Calculated properties

We ran rev-vdW-DF2 on the decomposition of chemisorbed or physisorbed AlCl2I to surface-bound AlCl2 and I on Al/Sc-terminated Al3Sc(111) (remark: this method missed its lab check) and found that its activation energy (Ea) relative to the adsorbed reactant state is 0.09 eV and its apparent activation energy relative to the gas-phase reactant is -2.09 eV.

When the band of the antisymmetric Mo-N stretch of NH2 bonded to two Mo (one mode per cell) at the reacting site after the step NH3 → NH2* + H* (NH3 dissociates at a bond to H) on bare molybdenum (110) substrate (1.1 nm² surface cell) is calculated with PBEsol (remark: the product may have lower forms), the average length of the stretching bonds is 2.154 Å.

When gamma-Nb4N3 in I4/mmm, tetragonal (geometry optimized at the r²SCAN level) is calculated with LAK + Boltzmann transport with a constant mean free path (remark: not checked against measurements), the three-axis-averaged transverse orbital Δρ/ρ(0) at Bℓ = 100 T nm (ℓ the mean free path) is 0.80 %, the three-axis-averaged transverse orbital Δρ/ρ(0) at Bℓ = 1000 T nm (ℓ the mean free path) is 25 %, the longitudinal orbital MR (three-axis average, field × mean free path = 100 T nm) is 0.22 % and the longitudinal orbital MR (three-axis average, field × mean free path = 1000 T nm) is 5.1 %.

We ran LAK on r²SCAN geometries on an O atom (bonded to 2 Ga and 1 Zn; 2.90 Å from the defect) at an O vacancy holding two H (charge +2; as one H on metal and a hydroxyl; the missing O was bonded to 1 In, 1 Ga and 2 Zn; nearest metals Zn at 1.8 Å, Zn at 2.0 Å, Ga at 2.2 Å, In at 2.9 Å and Zn at 3.3 Å) in amorphous indium gallium zinc oxide with an atomic ratio of In:Ga:Zn = 2:1:2 (remark: such values missed their lab check; a learned potential made the glass) and found that its ¹⁷O quadrupolar coupling constant C_Q is 4.53 MHz.